formula, functional, remark, result
P on S's site beside a vacancy of S in the same plane in free-standing monolayer 2H-MoS2, r2SCAN+rVV10, not checked against measurements, formation energy when neutral (from black P and α-S) 4.90 eV
substitutional Hf on the W site next to S vacancy in freestanding 2H-WS2 monolayer, r2SCAN+rVV10, "a lower bound, as the guest's own compounds aren't counted; not checked against measurements", "formation energy when neutral (W-rich, with Hf from hcp Hf) 1.10 eV; formation energy when neutral (S-rich, with Hf from hcp Hf) -0.17 eV"
Mo-substitutional Nb in freestanding ML 2H-MoTe2, rev-vdW-DF2, "a lower bound, as the guest's own compounds aren't counted; not checked against measurements", "formation energy when neutral (Mo-rich, with Nb from bcc Nb) -0.42 eV; formation energy when neutral (Te-rich, with Nb from bcc Nb) -0.95 eV"
Pd adatom on a freestanding 2H-MoSe2 monolayer, rev-vdW-DF2, not checked against measurements, formation energy when neutral (from fcc Pd) 1.85 eV
(CH)_Se in free-standing monolayer 2H-WSe2, rev-vdW-DF2, "depends on the cell's size; a lower bound, as the guest's own compounds aren't counted; not checked against measurements", "formation energy when neutral (W-rich, with C from graphite and H from H2 gas) 1.19 eV; formation energy when neutral (Se-rich, with C from graphite and H from H2 gas) 1.93 eV"
vacancy of N beside a vacancy of N in free-standing monolayer h-BN, r2SCAN+rVV10, depends on the cell's size; not checked against measurements, formation energy when neutral (from N2 gas) 12.61 eV; formation energy when neutral (B-rich) 7.23 eV; formation energy when neutral (N-rich) 12.61 eV
Ge_Sn in free-standing monolayer 1T-SnS2, rev-vdW-DF2, not checked against measurements, formation energy when neutral (from diamond-structure Ge and α-Sn) 0.71 eV